DFT results

orthorhombic MoO3, Ar interstitial defect (Ar_i) by r2SCAN+rVV10 with HSE06 band edges (remark: a lower state may be missing; the carriers may be the host's own) -> zero-phonon line for hole capture in charge state +1 1.86 eV
triclinic ordered GeSe0.25S0.75 [P-1], substitutional Sn on the S site (Sn_S), ordered alloy, Wyckoff position 2i, coordinated by 3 Ge at an average distance of 2.43 Å by HSE06 (remark: a charge may not be stable) -> zero-phonon line for hole capture in charge state -1 0.90 eV, structural relaxation energy after a defect of charge -1 captures a hole 0.27 eV, average phonon energy ⟨ħω⟩ for hole trapping at a defect of charge -1 18 meV, lower limit of the Huang-Rhys parameter for hole capture at q = -1 14.7, classical NMP hole-capture barrier (initial charge state -1) 0.37 eV, emission peak energy for radiative hole capture in charge state -1 0.63 eV
cubic ordered Mg0.125Zn0.875Se [F-43m], substitutional Ge on the Se site (Ge_Se), ordered alloy, 16e, Zn×4 at 2.47 Å on average by DD-RSH-CAM -> zero-phonon line for hole capture in charge state -1 1.80 eV, structural relaxation energy after a defect of charge -1 captures a hole 0.44 eV, average phonon energy ⟨ħω⟩ for hole trapping at a defect of charge -1 23 meV, lower limit of the Huang-Rhys parameter for hole capture at q = -1 18.9, classical NMP hole-capture barrier (initial charge state -1) 1.05 eV, emission peak energy for radiative hole capture in charge state -1 1.36 eV
Ga7AlAs8 [F-43m], Sr on Al's site, an ordered alloy by r2SCAN with HSE06 band edges (remark: this method missed its lab check on levels) -> ZPL position for electron capture by a center of charge 0 0.98 eV, Franck-Condon shift dFC for capture of an electron by a center of charge 0 0.24 eV, mean phonon energy Eph for capture of an electron by the 0 charge state 18 meV, HR factor S, lower limit (e⁻ capture, charge state 0) 13.4, classical energy barrier to non-radiative electron capture by the defect in charge state 0 0.58 eV, 300 K emission peak width (FWHM) for capture of a CBM electron by the 0 charge state 0.27 eV
orthorhombic ordered Mg0.5Zn0.5O [Pmc21], substitutional Ir on the Mg site (Ir_Mg), ordered alloy by r2SCAN with HSE06 band edges -> ZPL position for electron capture by a center of charge +2 2.15 eV, Franck-Condon shift dFC for capture of an electron by a center of charge +2 0.98 eV, mean phonon energy Eph for capture of an electron by the +2 charge state 69 meV, HR factor S, lower limit (e⁻ capture, charge state +2) 14.1, classical energy barrier to non-radiative electron capture by the defect in charge state +2 0.35 eV, 300 K emission peak width (FWHM) for capture of a CBM electron by the +2 charge state 0.66 eV
cubic ordered ZnSe0.25S0.75 [P-43m], Cr interstitial defect (Cr_i), ordered alloy by r2SCAN with HSE06 band edges (remark: a lower state may be missing) -> ZPL position for electron capture by a center of charge +2 2.05 eV, Franck-Condon shift dFC for capture of an electron by a center of charge +2 0.54 eV, 300 K emission peak width (FWHM) for capture of a CBM electron by the +2 charge state 0.40 eV
tetragonal ordered AlSb0.5As0.5 [P-4m2], Si interstitial defect (Si_i), ordered alloy by r2SCAN+rVV10 with HSE06 band edges (remark: a lower state may be missing) -> zero-phonon line for hole capture in charge state 0 0.90 eV, structural relaxation energy after a defect of charge 0 captures a hole 0.80 eV
luzonite Ga0.75Al0.25As [P-43m], substitutional Na on the Al site (Na_Al), ordered alloy by DD-RSH-CAM -> ZPL position for electron capture by a center of charge -1 1.09 eV, Franck-Condon shift dFC for capture of an electron by a center of charge -1 0.24 eV, mean phonon energy Eph for capture of an electron by the -1 charge state 19 meV, HR factor S, lower limit (e⁻ capture, charge state -1) 12.7, classical energy barrier to non-radiative electron capture by the defect in charge state -1 0.78 eV, luminescence band maximum for radiative capture of an electron by the defect with charge -1 0.86 eV
rhombohedral perovskite LaAlO3, substitutional Fe on the Al site (Fe_Al) by r2SCAN with HSE06 band edges (remark: this method missed its lab check on levels) -> zero-phonon line for hole capture in charge state -1 3.89 eV, structural relaxation energy after a defect of charge -1 captures a hole 0.95 eV, average phonon energy ⟨ħω⟩ for hole trapping at a defect of charge -1 76 meV, lower limit of the Huang-Rhys parameter for hole capture at q = -1 12.5, classical NMP hole-capture barrier (initial charge state -1) 2.30 eV, PL band width W(300 K) for hole capture by the -1 state 0.67 eV
Dy2O3 [Ia-3], vanadium (V, which isn't a vacancy) on Dy's site, on the 24d site with 6 O neighbours at a mean 2.28 Å by HSE06 (remark: this method missed its lab check on levels) -> ZPL position for electron capture by a center of charge +1 2.77 eV, Franck-Condon shift dFC for capture of an electron by a center of charge +1 1.38 eV, mean phonon energy Eph for capture of an electron by the +1 charge state 73 meV, HR factor S, lower limit (e⁻ capture, charge state +1) 19.0, classical energy barrier to non-radiative electron capture by the defect in charge state +1 0.35 eV, luminescence band maximum for radiative capture of an electron by the defect with charge +1 1.38 eV
zinc-blende ZnS [F-43m], substitutional Ru on the Zn site (Ru_Zn) by r2SCAN with HSE06 band edges -> ZPL position for electron capture by a center of charge +1 1.91 eV, Franck-Condon shift dFC for capture of an electron by a center of charge +1 0.36 eV, mean phonon energy Eph for capture of an electron by the +1 charge state 29 meV, HR factor S, lower limit (e⁻ capture, charge state +1) 12.5, classical energy barrier to non-radiative electron capture by the defect in charge state +1 1.67 eV, 300 K emission peak width (FWHM) for capture of a CBM electron by the +1 charge state 0.34 eV
rutile MgF2, substitutional Bi on the Mg site (Bi_Mg) by HSE06 -> zero-phonon line for hole capture in charge state 0 6.90 eV, structural relaxation energy after a defect of charge 0 captures a hole 1.78 eV, average phonon energy ⟨ħω⟩ for hole trapping at a defect of charge 0 52 meV, lower limit of the Huang-Rhys parameter for hole capture at q = 0 34.5, classical NMP hole-capture barrier (initial charge state 0) 3.67 eV, emission peak energy for radiative hole capture in charge state 0 5.12 eV
α-As2Se3, substitutional Sr on the As site (Sr_As), 4e site, 3-fold Se coordination, ⟨d⟩ = 2.42 Å by r2SCAN+rVV10 with HSE06 band edges (remark: this method missed its lab check on levels) -> ZPL position for electron capture by a center of charge 0 1.41 eV, Franck-Condon shift dFC for capture of an electron by a center of charge 0 0.71 eV, mean phonon energy Eph for capture of an electron by the 0 charge state 14 meV, HR factor S, lower limit (e⁻ capture, charge state 0) 52.2, classical energy barrier to non-radiative electron capture by the defect in charge state 0 0.17 eV, 300 K emission peak width (FWHM) for capture of a CBM electron by the 0 charge state 0.46 eV
zircon (ZrSiO4), substitutional Au on the Zr site (Au_Zr) by HSE06 -> ZPL position for electron capture by a center of charge -1 3.83 eV, Franck-Condon shift dFC for capture of an electron by a center of charge -1 1.24 eV, mean phonon energy Eph for capture of an electron by the -1 charge state 87 meV, HR factor S, lower limit (e⁻ capture, charge state -1) 14.3, classical energy barrier to non-radiative electron capture by the defect in charge state -1 1.34 eV, luminescence band maximum for radiative capture of an electron by the defect with charge -1 2.58 eV
Al7BN8 [Cm], Fe on Al's site, an ordered alloy, on the 4b site with 4 N neighbours at a mean 1.90 Å by r2SCAN with HSE06 band edges (remark: this method missed its lab check on levels) -> zero-phonon line for hole capture in charge state -1 3.26 eV, structural relaxation energy after a defect of charge -1 captures a hole 0.62 eV, average phonon energy ⟨ħω⟩ for hole trapping at a defect of charge -1 85 meV, lower limit of the Huang-Rhys parameter for hole capture at q = -1 7.3, classical NMP hole-capture barrier (initial charge state -1) 2.80 eV, PL band width W(300 K) for hole capture by the -1 state 0.56 eV
cubic AlGa3P4 [P-43m], bismuth-for-aluminum substitution, alloy with ordered site occupancies by HSE06 -> zero-phonon line for hole capture in charge state 0 1.23 eV, structural relaxation energy after a defect of charge 0 captures a hole 0.14 eV, average phonon energy ⟨ħω⟩ for hole trapping at a defect of charge 0 37 meV, lower limit of the Huang-Rhys parameter for hole capture at q = 0 3.7, classical NMP hole-capture barrier (initial charge state 0) 2.20 eV, emission peak energy for radiative hole capture in charge state 0 1.09 eV
ScAl7N8 [Cm], Cd on Al's site, an ordered alloy, on the 2a site with 4 N neighbours at a mean 1.91 Å by HSE06 (remark: not checked against measurements) -> ZPL position for electron capture by a center of charge 0 4.43 eV, Franck-Condon shift dFC for capture of an electron by a center of charge 0 0.52 eV, mean phonon energy Eph for capture of an electron by the 0 charge state 75 meV, HR factor S, lower limit (e⁻ capture, charge state 0) 6.8, classical energy barrier to non-radiative electron capture by the defect in charge state 0 7.42 eV, luminescence band maximum for radiative capture of an electron by the defect with charge 0 3.91 eV
ordered Hf0.5Zr0.5O2 [P-1], substitutional Mn on the Hf site (Mn_Hf), ordered alloy by HSE06 (remark: this method missed its lab check on levels) -> zero-phonon line for hole capture in charge state -2 2.80 eV, structural relaxation energy after a defect of charge -2 captures a hole 1.37 eV, average phonon energy ⟨ħω⟩ for hole trapping at a defect of charge -2 58 meV, lower limit of the Huang-Rhys parameter for hole capture at q = -2 23.8, classical NMP hole-capture barrier (initial charge state -2) 0.37 eV, emission peak energy for radiative hole capture in charge state -2 1.43 eV
GaP, Ag interstitial defect (Ag_i) by r2SCAN with HSE06 band edges (remark: a lower state may be missing) -> zero-phonon line for hole capture in charge state -1 1.45 eV, structural relaxation energy after a defect of charge -1 captures a hole 0.36 eV, average phonon energy ⟨ħω⟩ for hole trapping at a defect of charge -1 20 meV, classical NMP hole-capture barrier (initial charge state -1) 0.81 eV, PL band width W(300 K) for hole capture by the -1 state 0.33 eV
cubic ordered Mg0.75Cd0.25Te [P-43m], B interstitial defect (B_i), ordered alloy by r2SCAN+rVV10 with HSE06 band edges (remark: a lower state may be missing) -> zero-phonon line for hole capture in charge state 0 1.66 eV, structural relaxation energy after a defect of charge 0 captures a hole 0.80 eV, PL band width W(300 K) for hole capture by the 0 state 0.50 eV
1T-HfS2 [P-3m1], substitutional Ni on the Hf site (Ni_Hf) by HSE06 (remark: a charge may not be stable; this method missed its lab check on levels) -> ZPL position for electron capture by a center of charge -1 1.20 eV, Franck-Condon shift dFC for capture of an electron by a center of charge -1 0.58 eV, mean phonon energy Eph for capture of an electron by the -1 charge state 30 meV, HR factor S, lower limit (e⁻ capture, charge state -1) 19.5, classical energy barrier to non-radiative electron capture by the defect in charge state -1 0.16 eV, luminescence band maximum for radiative capture of an electron by the defect with charge -1 0.62 eV
2H-MoSe2 [P63/mmc], substitutional K on the Mo site (K_Mo) by DD-RSH-CAM -> zero-phonon line for hole capture in charge state -2 0.75 eV, structural relaxation energy after a defect of charge -2 captures a hole 0.04 eV, emission peak energy for radiative hole capture in charge state -2 0.71 eV, PL band width W(300 K) for hole capture by the -2 state 0.11 eV
monoclinic YAl3N4 [Cm], substitutional Re on the Al site (Re_Al), ordered-alloy cell, site 2a, N coordination number 4, mean interatomic distance to these N atoms 1.96 Å by r2SCAN with HSE06 band edges (remark: a charge may not be stable) -> zero-phonon line for hole capture in charge state +1 2.21 eV, structural relaxation energy after a defect of charge +1 captures a hole 1.01 eV, average phonon energy ⟨ħω⟩ for hole trapping at a defect of charge +1 53 meV, lower limit of the Huang-Rhys parameter for hole capture at q = +1 19.0, classical NMP hole-capture barrier (initial charge state +1) 0.35 eV, PL band width W(300 K) for hole capture by the +1 state 0.62 eV
cubic ordered AlSb0.75As0.25 [P-43m], substitutional Sn on the Sb site (Sn_Sb), ordered alloy by r2SCAN+rVV10 with HSE06 band edges (remark: not converged with the cell's size; this method missed its lab check on levels) -> ZPL position for electron capture by a center of charge 0 0.94 eV, Franck-Condon shift dFC for capture of an electron by a center of charge 0 0.15 eV, mean phonon energy Eph for capture of an electron by the 0 charge state 32 meV, HR factor S, lower limit (e⁻ capture, charge state 0) 4.7, classical energy barrier to non-radiative electron capture by the defect in charge state 0 1.01 eV, 300 K emission peak width (FWHM) for capture of a CBM electron by the 0 charge state 0.22 eV
zircon-type HfSiO4, substitutional K on the Si site (K_Si) by r2SCAN with HSE06 band edges + a polaron self-interaction correction (remark: a charge may not be stable) -> ZPL position for electron capture by a center of charge -2 3.78 eV, Franck-Condon shift dFC for capture of an electron by a center of charge -2 1.55 eV, mean phonon energy Eph for capture of an electron by the -2 charge state 79 meV, HR factor S, lower limit (e⁻ capture, charge state -2) 19.5, classical energy barrier to non-radiative electron capture by the defect in charge state -2 0.80 eV, 300 K emission peak width (FWHM) for capture of a CBM electron by the -2 charge state 0.87 eV
cubic Sc2O3 [Ia-3], interstitial Mo by HSE06 (remark: a lower state may be missing; a charge may not be stable; this method missed its lab check on levels) -> zero-phonon line for hole capture in charge state +2 2.91 eV, structural relaxation energy after a defect of charge +2 captures a hole 0.92 eV, emission peak energy for radiative hole capture in charge state +2 2.00 eV, PL band width W(300 K) for hole capture by the +2 state 0.63 eV
rutile GeO2, Gd on Ge's site by r2SCAN with HSE06 band edges + a polaron self-interaction correction (remark: this method missed its lab check on levels) -> ZPL position for electron capture by a center of charge 0 2.91 eV, Franck-Condon shift dFC for capture of an electron by a center of charge 0 1.10 eV, mean phonon energy Eph for capture of an electron by the 0 charge state 63 meV, HR factor S, lower limit (e⁻ capture, charge state 0) 17.6, classical energy barrier to non-radiative electron capture by the defect in charge state 0 0.74 eV, 300 K emission peak width (FWHM) for capture of a CBM electron by the 0 charge state 0.68 eV
rhombohedral Pb2ZrTiO6 [R3m], substitutional Re on the Ti site (Re_Ti) by DD-RSH-CAM (remark: a charge may not be stable) -> ZPL position for electron capture by a center of charge +1 2.26 eV, Franck-Condon shift dFC for capture of an electron by a center of charge +1 0.95 eV, mean phonon energy Eph for capture of an electron by the +1 charge state 81 meV, HR factor S, lower limit (e⁻ capture, charge state +1) 11.7, classical energy barrier to non-radiative electron capture by the defect in charge state +1 0.45 eV, luminescence band maximum for radiative capture of an electron by the defect with charge +1 1.30 eV
BiSbTe3 [P2/m], Cr on Sb's site, an ordered alloy by HSE06 (remark: an unsure finite-size correction; this method missed its lab check on levels) -> zero-phonon line for hole capture in charge state -1 0.39 eV
zinc-blende AlP [F-43m], substitutional Rh on the Al site (Rh_Al) by HSE06 -> ZPL position for electron capture by a center of charge +1 1.56 eV, Franck-Condon shift dFC for capture of an electron by a center of charge +1 0.29 eV, mean phonon energy Eph for capture of an electron by the +1 charge state 33 meV, HR factor S, lower limit (e⁻ capture, charge state +1) 8.6, classical energy barrier to non-radiative electron capture by the defect in charge state +1 1.40 eV, luminescence band maximum for radiative capture of an electron by the defect with charge +1 1.27 eV
tetragonal ordered In0.5Al0.5P [P-4m2], substitutional Pb on the Al site (Pb_Al) by r2SCAN with HSE06 band edges (remark: this method missed its lab check on levels) -> zero-phonon line for hole capture in charge state 0 1.38 eV, structural relaxation energy after a defect of charge 0 captures a hole 0.24 eV, average phonon energy ⟨ħω⟩ for hole trapping at a defect of charge 0 34 meV, lower limit of the Huang-Rhys parameter for hole capture at q = 0 7.1, classical NMP hole-capture barrier (initial charge state 0) 1.36 eV, PL band width W(300 K) for hole capture by the 0 state 0.28 eV
tetragonal BaTiO3 [P4mm], Rh on Ba's site by HSE06 (remark: the perfect host is probably unstable at 0 K) -> zero-phonon line for hole capture in charge state 0 1.86 eV, structural relaxation energy after a defect of charge 0 captures a hole 1.79 eV, average phonon energy ⟨ħω⟩ for hole trapping at a defect of charge 0 42 meV, classical NMP hole-capture barrier (initial charge state 0) 0.00 eV